Within PET-OMat-S (machine-learned potential), HfTiPdCu (P4mm, tetragonal) (remark: without LO-TO splitting) is found to have a highest Γ-point phonon frequency of 253 cm⁻¹.